Simulation summary

compound & space group & system & method & ratio of coherences' conductivity κ_C to total lattice thermal conductivity at 300 K (Boltzmann equation, machine-learned force field) [%] & fractional four-phonon scattering rate Γ_4/Γ_tot of heat-carrying phonons at 300 K from the Boltzmann transport equation (BTE) using an ML interatomic potential [%] & phonon mean free path at 50% cumulative lattice thermal conductivity at 300 K (BTE, machine-learning potential) [nm] \\
\hline
K2AuInP2 & Ibam & temperature: 300 & Boltzmann equation in PET-MAD, on a structure that the potential relaxed and DFT didn't & 19 & 20 & 12.7 \\
Li2Ba2CeO5 & C2/m, no. 12 & temperature: 300 & Boltzmann equation in PET-OMat, on a structure that the potential relaxed and DFT didn't & 10 & 12 & 12.4 \\
NaSbTeO6 & P312, no. 149 & temperature: 300 & Boltzmann equation in PET-MAD, on a structure that the potential relaxed and DFT didn't & 2 & 12 & 39.5 \\
Li2PdF4 & C2/m, no. 12 & temperature: 300 & Boltzmann equation in PET-MAD, on a structure that the potential relaxed and DFT didn't & 14 & 23 & 2.8 \\
Li2BeBrCl3 & R-3 & temperature: 300 & Boltzmann equation in PET-MAD, on a structure that the potential relaxed and DFT didn't & 52 & 29 & 2.1 \\
BaB2S4 & P4/nbm & temperature: 300 & Boltzmann equation in PET-MAD, on a structure that the potential relaxed and DFT didn't & 2 & 4 & 22.2 \\
Ba2ZnAs2 & Ibam & temperature: 300 & Boltzmann equation in PET-MAD, on a structure that the potential relaxed and DFT didn't & 11 & 6 & 12.3 \\
ZrICl & P-3m1 & temperature: 300 & Boltzmann equation in PET-MAD, on a structure that the potential relaxed and DFT didn't & 0.0 & 4 & 58.3 \\